Formula & Symmetry & Case & Functional & Remark & Result & experiment \\
\hline
TiSi₂O₆ & C222, orthorhombic & - & HSE & - & theoretical maximum gap around the Fermi energy 6.030 eV; theoretical energy gap between occupied and unoccupied states 6.030 eV & - \\
BiSb₃S₃Te₃ & Cm, monoclinic & - & PBE+D3(BJ) & - & theoretical maximum gap around the Fermi energy 0.303 eV; theoretical energy gap between occupied and unoccupied states 0.303 eV & - \\
WMo3S8 & Pmm2 & - & GGA-PBE & - & theoretical maximum gap around the Fermi energy 0.778 eV; theoretical energy gap between occupied and unoccupied states 0.778 eV & - \\
Sc₂AsPO₈ & I4̄m2, tetragonal & neutral oxygen vacancy (next to 1 P), 36-atom cell & DFT-LDA & - & theoretical maximum gap around the Fermi energy 2.304 eV; theoretical energy gap between occupied and unoccupied states 2.304 eV & - \\
potassium sodium magnesium fluoride (KNaMg₂F₆) & P4/mmm, tetragonal & oxygen replacing fluorine (2-fold site), 16.7% O & HSE & - & theoretical maximum gap around the Fermi energy 5.390 eV; theoretical energy gap between occupied and unoccupied states 0.000 eV; total spin magnetic moment of the cell 1 μ_B; largest single-site spin moment (m_max) 0.800 μ_B & - \\
ordered Si₀.₅Ge₀.₅ & R3̄m, rhombohedral & neutral germanium vacancy, 64-atom cell & PBE0 & doubtful & theoretical maximum gap around the Fermi energy 0.492 eV; theoretical energy gap between occupied and unoccupied states 0.492 eV; total spin magnetic moment of the cell 2 μ_B & Si0.5Ge0.5 (alloy, amorphous): optical gap = 1.43 eV (film, hydrogenated a-Si,Ge:H, about 50 at.% Ge, magnetron sputtered, Tauc plot) \\
Al₂SiO₅ & Pnnm, orthorhombic & zinc replacing aluminum (5-fold site), 1 in 8 & HSE06@PBE & - & theoretical maximum gap around the Fermi energy 5.475 eV; theoretical energy gap between occupied and unoccupied states 0.765 eV; total spin magnetic moment of the cell 1 μ_B; largest single-site spin moment (m_max) 0.124 μ_B & undoped Al2SiO5 (andalusite, Pnnm): band gap = 9.2 eV (300 K, normal-incidence specular reflectance) \\
rhombohedral Al4C3 & R-3m & - & r²SCAN & - & theoretical maximum gap around the Fermi energy 1.690 eV; theoretical energy gap between occupied and unoccupied states 1.690 eV & band gap = 2.0 eV (approximate value) \\
Au₃TaS₂Te₂ & Cmm2, orthorhombic & under -0.8% of biaxial strain in the (010) plane (on the ordered crystal's own axes) & DFT-LDA & - & theoretical maximum gap around the Fermi energy 0.589 eV; theoretical energy gap between occupied and unoccupied states 0.589 eV & - \\
barium tin sulfide (Ba₃SnS₅) & I4/mcm, tetragonal & neutral barium vacancy (8-fold site), 36-atom cell & PBEsol0 & - & theoretical maximum gap around the Fermi energy 2.117 eV; theoretical energy gap between occupied and unoccupied states 1.103 eV; largest single-site spin moment (m_max) 0.252 μ_B & - \\
ordered In₀.₅Ga₀.₅Se & P3m1, trigonal & - & DFT-LDA & - & theoretical maximum gap around the Fermi energy 0.250 eV; theoretical energy gap between occupied and unoccupied states 0.250 eV & - \\
HfSeS & Cm, monoclinic & antimony replacing selenium (site 1 of 2), 5.56% Sb & r2SCAN+rVV10 & - & theoretical maximum gap around the Fermi energy 0.434 eV; theoretical energy gap between occupied and unoccupied states 0.000 eV & - \\